Simulation summary

- SrLaTc4Si4 [Cmmm]: a learned potential, at 300 K with vibrations, on a structure that the potential relaxed and DFT didn't volume at 300 K with vibrations by a learned potential 18.24 Å³ per atom